Computed values

| Compound | Symmetry | System | Method | Density of electronic states g(E) within roughly 0.4 eV on either side of the Fermi level [states/eV per atom] |
|---|---|---|---|---|
| NaBaTa2O6 | Cmmm | neutral O vacancy (site 2 of 2), 30-atom cell | HISS | 0.186 |